At the r2SCAN level, a 2D form of SnMgSSe (remark: without LO-TO splitting) shows a top zone-centre optical mode of 448 cm-1.
At the PET-OMat-S (machine-learned potential) level, Mg3Hg2Zn3S8 (space group P3m1) (remark: without LO-TO splitting) shows a top zone-centre optical mode of 369 cm-1.
At the PBEsol level, BaNbAs2 (space group #166) (remark: without LO-TO splitting) shows a top zone-centre optical mode of 241 cm-1.
According to PET-MAD-S 1.6 (machine-learned potential), ScGaGe (space group #63) (remark: without LO-TO splitting) has a top zone-centre optical mode of 266 cm-1.